α-Bi2O3 in P21/c, No. 14
functional: r²SCAN
energy of the next band above the CBM at the same k-point, relative to the CBM: 0.24 eV
minimum energy spacing between the highest and second-highest valence bands near the band edge: 0.00 eV
m_h* along the lightest direction: 0.94 m_e
maximum eigenvalue of the hole effective-mass tensor: 2.02 m_e
magnitude of the exchange splitting of the valence band edge: 0.00 eV
separation ΔE between the top valence band and the next lower band at the hole band edge: 0.19 eV

BiNbO4 in Pnna
functional: r2SCAN+rVV10
energy of the next band above the CBM at the same k-point, relative to the CBM: 0.29 eV
minimum energy spacing between the highest and second-highest valence bands near the band edge: 0.00 eV
m_h* along the lightest direction: 2.79 m_e
maximum eigenvalue of the hole effective-mass tensor: 5.77 m_e
magnitude of the exchange splitting of the valence band edge: 0.00 eV
separation ΔE between the top valence band and the next lower band at the hole band edge: 0.13 eV

CsTlO2 in P63/mmc, No. 194
functional: r²SCAN
energy of the next band above the CBM at the same k-point, relative to the CBM: 0.91 eV
minimum energy spacing between the highest and second-highest valence bands near the band edge: 0.00 eV
m_h* along the lightest direction: 1.89 m_e
maximum eigenvalue of the hole effective-mass tensor: 2.23 m_e
magnitude of the exchange splitting of the valence band edge: 0.00 eV
separation ΔE between the top valence band and the next lower band at the hole band edge: 0.19 eV

α-Ga4GeO8 in C2/m
functional: r²SCAN
energy of the next band above the CBM at the same k-point, relative to the CBM: 2.89 eV
minimum energy spacing between the highest and second-highest valence bands near the band edge: 0.22 eV
m_h* along the lightest direction: 3.39 m_e
maximum eigenvalue of the hole effective-mass tensor: 22.85 m_e
magnitude of the exchange splitting of the valence band edge: 0.00 eV
separation ΔE between the top valence band and the next lower band at the hole band edge: 0.62 eV

NaPaO3 in Pm-3m
functional: r²SCAN
energy of the next band above the CBM at the same k-point, relative to the CBM: 0.47 eV
minimum energy spacing between the highest and second-highest valence bands near the band edge: 0.00 eV
m_h* along the lightest direction: 0.73 m_e
maximum eigenvalue of the hole effective-mass tensor: 0.73 m_e
magnitude of the exchange splitting of the valence band edge: 0.00 eV
separation ΔE between the top valence band and the next lower band at the hole band edge: 0.00 eV

PbBiO2Cl in Cmcm, No. 63
functional: r2SCAN+rVV10
energy of the next band above the CBM at the same k-point, relative to the CBM: 0.81 eV
minimum energy spacing between the highest and second-highest valence bands near the band edge: 0.00 eV
m_h* along the lightest direction: 1.25 m_e
maximum eigenvalue of the hole effective-mass tensor: 2.98 m_e
magnitude of the exchange splitting of the valence band edge: 0.00 eV
separation ΔE between the top valence band and the next lower band at the hole band edge: 0.87 eV

La3YO6 in R-3
functional: r²SCAN
energy of the next band above the CBM at the same k-point, relative to the CBM: 0.60 eV
minimum energy spacing between the highest and second-highest valence bands near the band edge: 0.00 eV
m_h* along the lightest direction: 6.18 m_e
maximum eigenvalue of the hole effective-mass tensor: 16.3 m_e
magnitude of the exchange splitting of the valence band edge: 0.00 eV
separation ΔE between the top valence band and the next lower band at the hole band edge: 0.11 eV

Sr3B2S6 in C2/c, No. 15
functional: r²SCAN
energy of the next band above the CBM at the same k-point, relative to the CBM: 0.08 eV
minimum energy spacing between the highest and second-highest valence bands near the band edge: 0.04 eV
m_h* along the lightest direction: 0.76 m_e
magnitude of the exchange splitting of the valence band edge: 0.00 eV
separation ΔE between the top valence band and the next lower band at the hole band edge: 0.31 eV